Simulation summary

| Formula | Functional | Remark | Result | experimental value |
|---|---|---|---|---|
| In0.75Al0.0625Ga0.1875P/GaAs on GaAs(001) | HSE06+SOC | - | barrier height for electrons going from In0.75Al0.0625Ga0.1875P to GaAs 0.000 eV; barrier height for holes going from In0.75Al0.0625Ga0.1875P to GaAs -0.402 eV; calculated energy gap of In0.75Al0.0625Ga0.1875P 1.706 eV; calculated energy gap of GaAs 1.304 eV | - |
| Al0.25Ga0.75Sb/AlSb on AlSb(001) | HSE06+SOC | - | barrier height for electrons going from Al0.25Ga0.75Sb to AlSb 0.381 eV; barrier height for holes going from Al0.25Ga0.75Sb to AlSb 0.383 eV; calculated energy gap of Al0.25Ga0.75Sb 0.779 eV; calculated energy gap of AlSb 1.543 eV | - |
| Hg0.125Mg0.875S0.9375Te0.0625/ZnTe heterostructure, (110) orientation, at the in-plane lattice constant of InP | HSE06+SOC | - | barrier height for electrons going from Hg0.125Mg0.875S0.9375Te0.0625 to ZnTe 0.976 eV; barrier height for holes going from Hg0.125Mg0.875S0.9375Te0.0625 to ZnTe -1.655 eV; calculated energy gap of Hg0.125Mg0.875S0.9375Te0.0625 2.652 eV; calculated energy gap of ZnTe 1.972 eV | - |
| In0.25Ga0.75As0.5625P0.4375/In0.3125Al0.4375Ga0.25As0.625P0.375 heterostructure, (001) orientation, at the in-plane lattice constant of GaAs | HSE06+SOC | - | barrier height for electrons going from In0.25Ga0.75As0.5625P0.4375 to In0.3125Al0.4375Ga0.25As0.625P0.375 0.271 eV; barrier height for holes going from In0.25Ga0.75As0.5625P0.4375 to In0.3125Al0.4375Ga0.25As0.625P0.375 0.177 eV; calculated energy gap of In0.25Ga0.75As0.5625P0.4375 1.470 eV; calculated energy gap of In0.3125Al0.4375Ga0.25As0.625P0.375 1.919 eV | - |
| Ag0.5K0.5NbO3/BiLu0.25Sc0.75O3 heterostructure, (001) orientation, at the in-plane lattice constant of KNbO3 | a dielectric-dependent hybrid+SOC | this method failed a lab check: barrier for electrons | barrier height for electrons going from Ag0.5K0.5NbO3 to BiLu0.25Sc0.75O3 1.130 eV | - |
| Mg0.25Cd0.75S/CdS heterostructure, (001) orientation, at the in-plane lattice constant of InP | HSE06+SOC | - | barrier height for electrons going from Mg0.25Cd0.75S to CdS -0.303 eV; barrier height for holes going from Mg0.25Cd0.75S to CdS -0.141 eV; calculated energy gap of Mg0.25Cd0.75S 2.536 eV; calculated energy gap of CdS 2.092 eV | - |
| LaScO3/La0.5Y0.5Al0.5Lu0.5O3 heterostructure, (001) orientation, at the in-plane lattice constant of La0.5Y0.5Al0.5Lu0.5O3 | a dielectric-dependent hybrid+SOC | this method failed a lab check: barrier for electrons | barrier height for electrons going from LaScO3 to La0.5Y0.5Al0.5Lu0.5O3 0.708 eV | - |
| Ga0.25In0.75P/AlP0.1875As0.8125 heterostructure, (001) orientation, at the in-plane lattice constant of GaAs | HSE06+SOC | - | barrier height for electrons going from Ga0.25In0.75P to AlP0.1875As0.8125 0.119 eV; barrier height for holes going from Ga0.25In0.75P to AlP0.1875As0.8125 0.225 eV; calculated energy gap of Ga0.25In0.75P 1.615 eV; calculated energy gap of AlP0.1875As0.8125 1.959 eV | - |
| Ga0.6875In0.3125P/AlP0.375As0.625 heterostructure, (001) orientation, at the in-plane lattice constant of GaAs | HSE06+SOC | - | barrier height for electrons going from Ga0.6875In0.3125P to AlP0.375As0.625 -0.288 eV; barrier height for holes going from Ga0.6875In0.3125P to AlP0.375As0.625 0.263 eV; calculated energy gap of Ga0.6875In0.3125P 1.960 eV; calculated energy gap of AlP0.375As0.625 1.935 eV | - |
| CaTiO3/Y0.5La0.5AlO3 heterostructure, (001) orientation, at the in-plane lattice constant of CaTiO3 | a dielectric-dependent hybrid+SOC | this method failed a lab check: barrier for electrons | barrier height for electrons going from CaTiO3 to Y0.5La0.5AlO3 2.397 eV | - |
| GaAs/Al0.4375Ga0.5625As0.8125Sb0.1875 heterostructure, (001) orientation, at the in-plane lattice constant of GaAs | HSE06+SOC | - | barrier height for electrons going from GaAs to Al0.4375Ga0.5625As0.8125Sb0.1875 0.305 eV; barrier height for holes going from GaAs to Al0.4375Ga0.5625As0.8125Sb0.1875 -0.064 eV; calculated energy gap of GaAs 1.304 eV; calculated energy gap of Al0.4375Ga0.5625As0.8125Sb0.1875 1.546 eV | - |
| AlAs0.5625P0.4375/AlP on AlAs0.5625P0.4375(001) | HSE06+SOC | - | barrier height for electrons going from AlAs0.5625P0.4375 to AlP -0.249 eV; barrier height for holes going from AlAs0.5625P0.4375 to AlP 0.239 eV; calculated energy gap of AlAs0.5625P0.4375 2.038 eV; calculated energy gap of AlP 2.027 eV | - |
| Zn0.125Cd0.875S0.5Te0.5/In0.1875Ga0.8125As0.1875Sb0.8125 heterostructure, (110) orientation, at the in-plane lattice constant of GaSb | HSE06+SOC | this method failed a lab check: barrier for electrons | barrier height for electrons going from Zn0.125Cd0.875S0.5Te0.5 to In0.1875Ga0.8125As0.1875Sb0.8125 0.024 eV | - |
| β-Ga1.75In0.25O3/β-In0.25Al0.75GaO3 heterostructure, (010) orientation, at the in-plane lattice constant of β-In0.25Al0.75GaO3 | a dielectric-dependent hybrid+SOC | - | barrier height for electrons going from β-Ga1.75In0.25O3 to β-In0.25Al0.75GaO3 0.737 eV; calculated energy gap of β-Ga1.75In0.25O3 4.841 eV; calculated energy gap of β-In0.25Al0.75GaO3 5.548 eV | - |
| In0.1875Al0.8125Sb/AlSb on In0.125Ga0.875Sb(001) | HSE06+SOC | - | barrier height for electrons going from In0.1875Al0.8125Sb to AlSb 0.008 eV; barrier height for holes going from In0.1875Al0.8125Sb to AlSb 0.138 eV; calculated energy gap of In0.1875Al0.8125Sb 1.390 eV; calculated energy gap of AlSb 1.537 eV | - |
| In0.8125Al0.1875As0.625Sb0.375/In0.375Ga0.625As0.5Sb0.5 heterostructure, (001) orientation, at the in-plane lattice constant of GaSb | HSE06+SOC | - | barrier height for electrons going from In0.8125Al0.1875As0.625Sb0.375 to In0.375Ga0.625As0.5Sb0.5 -0.012 eV; barrier height for holes going from In0.8125Al0.1875As0.625Sb0.375 to In0.375Ga0.625As0.5Sb0.5 -0.133 eV; calculated energy gap of In0.8125Al0.1875As0.625Sb0.375 0.398 eV; calculated energy gap of In0.375Ga0.625As0.5Sb0.5 0.253 eV | - |
| BaTi0.5Hf0.5O3/SrSnO3 heterostructure, (001) orientation, at the in-plane lattice constant of BaTi0.5Hf0.5O3 | a dielectric-dependent hybrid+SOC | this method failed a lab check: barrier for electrons | barrier height for electrons going from BaTi0.5Hf0.5O3 to SrSnO3 -0.620 eV | - |
| GaAs/GaP0.125As0.875 heterostructure, (001) orientation, at the in-plane lattice constant of In0.1875Al0.8125P | HSE06+SOC | - | barrier height for electrons going from GaAs to GaP0.125As0.875 0.060 eV; barrier height for holes going from GaAs to GaP0.125As0.875 0.073 eV; calculated energy gap of GaAs 1.408 eV; calculated energy gap of GaP0.125As0.875 1.540 eV | - |
| Ga0.0625Al0.9375N/Ga0.375Al0.625N heterostructure, (0001) orientation, at the in-plane lattice constant of AlN | HSE06+SOC | - | barrier height for electrons going from Ga0.0625Al0.9375N to Ga0.375Al0.625N -0.502 eV; calculated energy gap of Ga0.0625Al0.9375N 5.474 eV; calculated energy gap of Ga0.375Al0.625N 4.692 eV | - |
| GaSb/ZnTe heterostructure, (110) orientation, at the in-plane lattice constant of GaSb | HSE06+SOC | this method failed a lab check: barrier for electrons | barrier height for electrons going from GaSb to ZnTe 0.578 eV | the interface of GaSb with ZnTe: conduction band offset 1.25 eV (in size, crystalline ZnTe on GaSb(110), photoemission) |
| β-AlGaO3/β-AlIn0.5Ga0.5O3 on β-Ga2O3(010) | a dielectric-dependent hybrid+SOC | - | barrier height for electrons going from β-AlGaO3 to β-AlIn0.5Ga0.5O3 -1.038 eV; calculated energy gap of β-AlGaO3 6.116 eV; calculated energy gap of β-AlIn0.5Ga0.5O3 5.138 eV | - |
| In0.1875Al0.5Ga0.3125P/Al0.3125Ga0.6875As0.625P0.375 on Al0.625Ga0.375P(001) | HSE06+SOC | - | barrier height for electrons going from In0.1875Al0.5Ga0.3125P to Al0.3125Ga0.6875As0.625P0.375 0.199 eV; barrier height for holes going from In0.1875Al0.5Ga0.3125P to Al0.3125Ga0.6875As0.625P0.375 -0.517 eV; calculated energy gap of In0.1875Al0.5Ga0.3125P 2.106 eV; calculated energy gap of Al0.3125Ga0.6875As0.625P0.375 1.788 eV | - |
| Ga0.1875Al0.8125As/Ga0.1875In0.8125P heterostructure, (110) orientation, at the in-plane lattice constant of Ga0.1875In0.8125P | HSE06+SOC | - | barrier height for electrons going from Ga0.1875Al0.8125As to Ga0.1875In0.8125P -0.450 eV; barrier height for holes going from Ga0.1875Al0.8125As to Ga0.1875In0.8125P 0.104 eV; calculated energy gap of Ga0.1875Al0.8125As 1.870 eV; calculated energy gap of Ga0.1875In0.8125P 1.524 eV | - |
| Si0.875Ge0.03125Sn0.09375/Ge0.71875Si0.28125 heterostructure, (001) orientation, at the in-plane lattice constant of Ge | HSE06+SOC | - | barrier height for electrons going from Si0.875Ge0.03125Sn0.09375 to Ge0.71875Si0.28125 0.434 eV; barrier height for holes going from Si0.875Ge0.03125Sn0.09375 to Ge0.71875Si0.28125 -0.242 eV; calculated energy gap of Si0.875Ge0.03125Sn0.09375 0.582 eV; calculated energy gap of Ge0.71875Si0.28125 0.774 eV | - |